Calculated properties

* adsorbed PH3 on Si-terminated Mo3Si(110): rev-vdW-DF2 (remark: this method missed its lab check on binding energies) harmonic free energy of adsorption at 10 Pa (200 °C) -0.11 eV, harmonic free energy of adsorption at 10 Pa (300 °C) 0.13 eV, harmonic free energy of adsorption at 10 Pa (400 °C) 0.36 eV
* adsorbed SiCl2I2 on Si-terminated TaSi2(10-12): r2SCAN+rVV10//rev-vdW-DF2 (remark: the same calculation in rev-vdW-DF2 missed its lab check on binding energies) harmonic free energy of adsorption at 10 Pa (200 °C) 0.76 eV, harmonic free energy of adsorption at 10 Pa (300 °C) 1.02 eV, harmonic free energy of adsorption at 10 Pa (400 °C) 1.28 eV
* adsorbed CH3F on silicon-terminated MoSi2(10-11) (hexagonal polymorph): r2SCAN+rVV10//rev-vdW-DF2 (remark: the same calculation in rev-vdW-DF2 missed its lab check on binding energies) harmonic free energy of adsorption at 10 Pa (200 °C) 0.72 eV, harmonic free energy of adsorption at 10 Pa (300 °C) 0.91 eV, harmonic free energy of adsorption at 10 Pa (400 °C) 1.09 eV
* Cu(dmap)2 adsorbed on Al-terminated θ-CuAl2(001), dmap: 1-dimethylamino-2-propoxide: RPBE//rev-vdW-DF2 (remark: the same calculation in rev-vdW-DF2 missed its lab check on binding energies) harmonic free energy of adsorption at 10 Pa (200 °C) -1.15 eV, harmonic free energy of adsorption at 10 Pa (300 °C) -0.85 eV, harmonic free energy of adsorption at 10 Pa (400 °C) -0.54 eV
* c-C(CHCH2)CHCHCHCHCH/Mo(110): rev-vdW-DF2 (remark: this method missed its lab check on binding energies) harmonic free energy of adsorption at 10 Pa (200 °C) -2.61 eV, harmonic free energy of adsorption at 10 Pa (300 °C) -2.29 eV, harmonic free energy of adsorption at 10 Pa (400 °C) -1.97 eV
* cyclo[CH(SiCl3)CHCHCHCH] adsorbate on the Ru/Si-terminated (110) facet of RuSi (CsCl type): rev-vdW-DF2 (remark: this method missed its lab check on binding energies) harmonic free energy of adsorption at 10 Pa (200 °C) 0.06 eV, harmonic free energy of adsorption at 10 Pa (300 °C) 0.36 eV, harmonic free energy of adsorption at 10 Pa (400 °C) 0.67 eV
* Si2H6/CoSi(100) with mixed Co/Si termination: rev-vdW-DF2 (remark: this method missed its lab check on binding energies; some starts fell apart, so it may be short-lived) harmonic free energy of adsorption at 10 Pa (200 °C) -1.00 eV, harmonic free energy of adsorption at 10 Pa (300 °C) -0.74 eV, harmonic free energy of adsorption at 10 Pa (400 °C) -0.48 eV
* SiCl3OC(CH3)(CHC(CH3)(O)) adsorbed on Co/Si-terminated CoSi2(110): rev-vdW-DF2 (remark: this method missed its lab check on binding energies; a lower, chelated state may have been missed) harmonic free energy of adsorption at 10 Pa (200 °C) -0.28 eV, harmonic free energy of adsorption at 10 Pa (300 °C) 0.05 eV, harmonic free energy of adsorption at 10 Pa (400 °C) 0.37 eV
* adsorbed AlH2Cl on Al-terminated RuAl(100): RPBE//rev-vdW-DF2 (remark: the same calculation in rev-vdW-DF2 missed its lab check on binding energies) harmonic free energy of adsorption at 10 Pa (200 °C) -0.60 eV, harmonic free energy of adsorption at 10 Pa (300 °C) -0.33 eV, harmonic free energy of adsorption at 10 Pa (400 °C) -0.07 eV
* Al(CH2CHCH2)(C2H5)2 adsorbed on Al/Ni-terminated NiAl(110): rev-vdW-DF2 (remark: this method missed its lab check on binding energies) harmonic free energy of adsorption at 10 Pa (200 °C) -0.07 eV, harmonic free energy of adsorption at 10 Pa (300 °C) 0.22 eV, harmonic free energy of adsorption at 10 Pa (400 °C) 0.51 eV
* C2H4 adsorbed on Pt(111): RPBE//rev-vdW-DF2 (remark: the same calculation in rev-vdW-DF2 missed its lab check on binding energies) harmonic free energy of adsorption at 10 Pa (200 °C) 0.54 eV, harmonic free energy of adsorption at 10 Pa (300 °C) 0.80 eV, harmonic free energy of adsorption at 10 Pa (400 °C) 1.05 eV
* adsorbed SiH4 on Si-terminated Mo5Si3(110): optB88-vdW//rev-vdW-DF2 (remark: the same calculation in rev-vdW-DF2 missed its lab check on binding energies; some starts fell apart, so it may be short-lived) harmonic free energy of adsorption at 10 Pa (200 °C) 0.13 eV, harmonic free energy of adsorption at 10 Pa (300 °C) 0.37 eV, harmonic free energy of adsorption at 10 Pa (400 °C) 0.60 eV